DFT results

| crystal | symmetry | case | method | remark | result | experiment |
|---|---|---|---|---|---|---|
| Cd5HgS5Se | P3m1 | - | evGW0@r²SCAN | - | calculated band gap 1.05 eV | - |
| CdCa4SrSe6 | C2/m, no. 12 | - | HSE06 | - | calculated smallest direct gap 2.893 eV | - |
| InNbTa2 | P4/mmm, no. 123 | - | r2SCAN | - | calculated band gap 0.00 eV | - |
| Sn3Co2Mn | Cmmm, no. 65 | -1% isotropic strain within the (100) plane | r2SCAN | - | lattice parameter a 5.553 Å; lattice constant b 8.760 Å; length of lattice vector c 4.319 Å; D_calc 8.361 g/cc; mean nearest-neighbour distance 2.607 Å; shortest Sn nearest-neighbour distance 2.593 Å | - |
| Cd3Hg3Se5Te | P3m1 | - | r²SCAN+D4+SOC | - | formation enthalpy -0.48 eV/atom | - |
| ZnAgCuGeS4 | I-4, no. 82 | - | PBEsol | without LO-TO splitting | ω_max(Γ) 362 cm-1 | - |
| CaMg2P2O8 | P-3 | - | mBJ | doubtful | harmonic mean of the directional hole effective masses 5.321 mₑ | - |
| VNa2KO4 | I-42m, no. 121 | 2.5 GPa | r2SCAN | - | min. optical phonon freq. at Γ (imag. as negative) 146.4 cm-1; orientationally averaged electronic relative permittivity ε_r,∞ 2.777; directionally averaged long-wavelength refractive index 1.667; optical anisotropy Δn (n_e − n_o) 0.007 | - |
| ordered SrCdSi0.5Ge0.5 | P4mm, no. 99 | - | LDA | - | V/N 24.1 Å³ per atom | - |
| ordered CuIn0.5Ga0.5Se2 | I-4, no. 82 | +2% strain along the [110] axis, no transverse cell relaxation | r2SCAN | without LO-TO splitting | ω_max(Γ) 227 cm-1 | - |
| AgTiZr | P4/nmm, no. 129 | - | r2SCAN | - | D_calc 7.175 g/cc; mean nearest-neighbour distance 2.901 Å; lattice parameter a 3.107 Å; length of lattice vector c 11.84 Å; avg. NN distance at the Ag site (13 neighbors) 3.044 Å | - |
| VSi2C3 | P3m1, no. 156 | - | HSE06 | - | formation enthalpy -0.09 eV/atom | - |
| ordered Sn0.125Ge0.75Si0.125 | P3m1, no. 156 | 1.5 GPa | N12 | - | min. optical phonon freq. at Γ (imag. as negative) 41.92 cm-1 | - |
| ordered Si0.5Ge0.1Sn0.4 | I-4m2, no. 119 | - | PBEsol+D3(BJ) | - | formation enthalpy 0.15 eV/atom | - |
| SnVS2Se2 | P-3m1, no. 164 | - | rVV10 | - | elastic stiffness coefficient c13 18.63 GPa; elastic stiffness coefficient c33 37.91 GPa; elastic stiffness coefficient c44 11.26 GPa; maximum local spin moment 1.211 μB; ν_H 0.279 | - |
| kesterite CZTSe | - | 1.5 GPa | r2SCAN | doubtful: the gap is so narrow that the bands may be crossed or inverted | calculated smallest direct gap 0.129 eV | Cu2ZnSnSe4 (kesterite, I-4) at ambient pressure: band gap = 1.0 eV (approximate value) |